Simulation summary

ZnRb₂Cl₂Br₂ (I4/mmm, tetragonal)
functional: HSE06
calculated band gap: 4.10 eV

cubic aluminum nitride (F-43m, cubic), +2% biaxial strain in the (001) plane
functional: r²SCAN
D_calc: 3.213 g cm⁻³
mean nearest-neighbour (NN) spacing: 1.903 Å
shortest center-to-vertex distance in the Al coordination polyhedron: 1.903 Å
longest Al bond length in the first coordination shell: 1.903 Å
out-of-plane strain normal to (001): -2.217 %
lab value: unstrained AlN (P63mc): density = 3.25 g/cm³ (ceramic)

Rb2SeCl4I2 (I4/mmm)
functional: EV93
directional harmonic mean hole mass ⟨1/m_h*⟩⁻¹: 1.956 m_e

GaInMg₅ (P4/mmm, tetragonal)
functional: r²SCAN
room-temperature resistivity: 8.6 μΩ cm

AlGa₂Y₂Sb₅ (R3m, rhombohedral)
functional: vdW-DF
calculated band gap: 0.40 eV

InGeSbI₆ (P312, trigonal)
functional: TPSSh
calculated band gap: 1.52 eV

SbTe5 (P2/m), +3% biaxial strain in the (001) plane
functional: LDA
V/N: 31.5 Å³ per atom

B4N2PAs (P3m1)
functional: HSE06
lowest Γ-point phonon frequency excluding acoustic modes (imaginary reported as negative): 136.2 cm-1

GeSiC₂ (P-6m2, hexagonal), at 3 GPa
functional: DD-RSH-CAM
calculated band gap: 1.98 eV

BaRuGa3 (I4mm)
functional: LAK
V/N: 26.3 Å³ per atom

Pd₈NbTa₃ (C2/m, monoclinic)
functional: GGA-PBEsol
formation energy: -0.48 eV/atom

MgCdZnO3 (P3m1), -1.5% biaxial strain in the (0001) plane
functional: r²SCAN
average lattice thermal conductivity at 300 K: 17.08 W/m·K
in-plane (⊥ c) lattice thermal conductivity at 300 K: 21.49 W/m·K
κ_L,c(300 K): 8.265 W/m·K
average lattice thermal conductivity of the isotopically pure crystal at 300 K: 18.20 W/m·K

Pt₂YLa (Amm2, orthorhombic)
functional: r2SCAN+SOC
D(E) averaged from about 0.2 eV below to about 0.2 eV above E_F: 0.644 states/eV per atom
mean carrier speed at the Fermi energy: 4.597 10⁵ m/s

AgNa₂RbO₂ (Pnnm, orthorhombic)
functional: r2SCAN0
calculated band gap: 4.08 eV

SnZr₂S₆ (C2/m, monoclinic)
functional: LDA
remark: doubtful: it includes the strain energy of another functional's geometry
formation energy: -1.24 eV/atom

AgNa₃Cs₂F₆ (C2, monoclinic)
functional: r²SCAN
CBM effective mass: 0.58 m_e

CuAlSTe (Cc), +2% biaxial strain in the (001) plane
functional: CAM-B3LYP+SOC
calculated minimum vertical band gap: 5.056 eV

copper metavanadate (CuV₂O₆) (P-1, triclinic), -0.5% uniaxial strain along [001]
functional: HSE06
lowest Γ-point phonon frequency excluding acoustic modes (imaginary reported as negative): 97.74 cm-1

Al₂InLi₃Se₆ (I-4, tetragonal)
functional: r²SCAN
CBM effective mass: 0.34 m_e

AgAu₅ (P4/mmm, tetragonal), on the lattice of Au5Cu
functional: r²SCAN
lowest Γ-point phonon frequency excluding acoustic modes (imaginary reported as negative): 45.71 cm-1

CoRuHfSc (F-43m, cubic)
functional: HSE06
formation energy: -0.58 eV/atom

lead metatantalate (PbTa₂O₆) (P4/mmm, tetragonal), +2.25% uniaxial strain along [001], other dimensions held
functional: SevenNet-l3i5+D3(BJ) (machine-learned potential)
ΔE vs. the undeformed cell: 7.212 meV/atom
σ_uniaxial (tensile > 0): 6.928 GPa

Zn₂SrF₆ (P-31m, trigonal)
functional: DD-RSH-CAM
calculated band gap: 11.70 eV

VZnN₂ (R-3m, rhombohedral), on the lattice of MgVN2
functional: GGA-PBEsol
in-plane ρλ product: 6.364 10⁻¹⁶ Ω m²
out-of-plane (c-axis) ρλ product: 60.57 10⁻¹⁶ Ω m²